| Formula | Symmetry | Case | Functional | Remark | Result | measured |
|---|---|---|---|---|---|---|
| Fe8B2Sb | P422 | - | r²SCAN, with faces that a learned potential relaxed and DFT didn't | - | E_form of a 5 nm particle from MLFF-relaxed slabs not re-relaxed in DFT 0.219 eV atom⁻¹ | - |
| rhombohedral Al1 Ga3 Ni3 | R3m, #160 | - | r2SCAN | - | shear modulus 52 GPa; Young's modulus E 141 GPa | - |
| (110) cubic Co16 Mo1 Nb15 Sn16 surface | I-43m, #217 | no spin | r2SCAN | - | surface energy γ 2.17 J/m^2 | - |
| InGaS2 | I4/mcm | - | r2SCAN | - | E_f -0.72 eV atom⁻¹ | - |
| hexagonal Co5 Ni2 Sb1 Sn6 | P6/mmm, #191 | no spin | r2SCAN | - | E_f 0.01 eV atom⁻¹ | - |
| rhombohedral Na3 O3 P1 S1 | R3c, #161 | - | HSE06 | - | theoretical electronic band gap 5.46 eV | - |
| SrBiO3 | P21/c | (10-1) surface | r2SCAN | - | surface energy γ 0.73 J/m^2 | - |
| (100) G-phase Ta6Co16Si7 surface | - | - | r2SCAN | - | work function Φ 4.67 eV | - |
| orthorhombic Ge2 Sc3 Te1 | Pmmn, #59 | - | r²SCAN+rVV10 | - | weighted surface energy of the Wulff shape 0.56 J/m^2; Wulff area fraction of the main facet family 59 %; particle flatness (Wulff model) 3.27; particle elongation (Gibbs–Wulff construction) 1.04; sphericity of the Wulff shape 0.71; formation energy at a particle size of 5 nm -0.938 eV atom⁻¹ | - |
| (110) tetragonal Mg1 O2 Rb2 surface | P42/mbc, #135 | - | HSE06, as a correction to r²SCAN | the crystal distorts in a learned potential | HSE06 electron affinity 0.24 eV; ionisation energy (IE) of the most stable crystal face calculated with HSE06 2.85 eV | - |
| Ag2MoO4 | Fd-3m | - | r²SCAN+U | - | E_f -1.23 eV atom⁻¹ | formation enthalpy -200.4 kcal/mol |
| orthorhombic Ga1 Ge1 Hg1 I1 | Pmma, #51 | - | HSE06+D3 | - | theoretical direct gap E_g^dir 1.13 eV; theoretical band gap with SOC 1.09 eV; mass per unit volume 6.39 g/cm^3; energy relative to competing phases 134 meV atom⁻¹ | - |